Al4ZrTiO10 (Amm2) was studied in hybrid DFT (HSE06), where its density equals 3.985 g/cm³, its mean distance to the nearest neighbour equals 1.862 Å, its lattice constant a equals 9.982 Å, its lattice constant b equals 3.603 Å, its lattice constant c equals 9.432 Å and its mean distance from the Zr site to its 6 nearest neighbours equals 2.085 Å.

Within DFT (r2SCAN), BaLaPt2Bi2 (P-3m1, #164) is found to have a density of 10.25 g/cm³, a mean distance to the nearest neighbour of 2.968 Å, a lattice constant a of 4.685 Å, a lattice constant c of 9.239 Å and a mean distance from the Pt site to its 3 nearest neighbours of 2.737 Å.

Ni3PtAl4 (Pmmm, #47) was studied in DFT (r2SCAN), where its density equals 7.967 g/cm³, its mean distance to the nearest neighbour equals 2.495 Å, its lattice constant a equals 2.999 Å, its lattice constant b equals 4.088 Å, its lattice constant c equals 8.145 Å and its mean distance from the Ni site to its first shell of neighbours equals 2.653 Å.

Ti4In3 (P6/mmm) was studied in DFT (r2SCAN), where its density equals 6.690 g/cm³, its mean distance to the nearest neighbour equals 2.683 Å, its lattice constant a equals 5.520 Å, its lattice constant c equals 5.041 Å and its mean distance from the In site to its 12 nearest neighbours equals 2.943 Å.

Within DFT (PBEsol), Hg4SSe3 (P-4m2) is found to have a density of 7.909 g/cm³, a mean distance to the nearest neighbour of 2.623 Å, a lattice constant a of 4.302 Å, a lattice constant c of 12.15 Å and a mean distance from the Hg site to its 4 nearest neighbours of 2.634 Å.

ordered Ga0.25Al0.75Sb (I-42m, #121) was studied in DFT (PBEsol), where its density equals 4.538 g/cm³, its mean distance to the nearest neighbour equals 2.659 Å, its lattice constant a equals 6.157 Å, its lattice constant c equals 12.31 Å and its mean distance from the Sb site to its 4 nearest neighbours equals 2.666 Å.

Within DFT (r2SCAN), TaRuNiAl (F-43m, #216) is found to have a density of 10.91 g/cm³, a mean distance to the nearest neighbour of 2.629 Å, a lattice constant a of 6.072 Å and a mean distance from the Ta site to its 8 nearest neighbours of 2.629 Å.

Within DFT (r2SCAN), Pt3Rh (Pm-3m, #221) is found to have a density of 19.18 g/cm³, a mean distance to the nearest neighbour of 2.762 Å, a lattice constant a of 3.906 Å and a mean distance from the Pt site to its 12 nearest neighbours of 2.762 Å.

Within DFT (r2SCAN), TaRh2Zn (Fm-3m, #225) is found to have a density of 12.87 g/cm³, a mean distance to the nearest neighbour of 2.666 Å, a lattice constant a of 6.156 Å and a mean distance from the Ta site to its 8 nearest neighbours of 2.666 Å.

Within DFT (r2SCAN), Hf2TiC3 (I4/mmm, #139) is found to have a density of 10.37 g/cm³, a mean distance to the nearest neighbour of 2.224 Å, a lattice constant a of 3.222 Å, a lattice constant c of 13.61 Å and a mean distance from the Hf site to its 6 nearest neighbours of 2.283 Å.

Within DFT (r2SCAN), LiTaIrAl (F-43m, #216) (+3% (001) biaxial strain) is found to have a density of 11.39 g/cm³, a mean distance to the nearest neighbour of 2.683 Å, a shortest distance from Al to its first shell of neighbours of 2.683 Å, a longest distance from Al to its first shell of neighbours of 2.683 Å and a strain normal to the (001) plane of -2.795 %.

Within DFT (r2SCAN), FrCsAt2 (P4/mmm, #123) is found to have a density of 5.974 g/cm³, a mean distance to the nearest neighbour of 4.122 Å, a mean distance from Fr to its 8 nearest neighbours of 4.122 Å and a mean distance from Cs to its 8 nearest neighbours of 4.122 Å.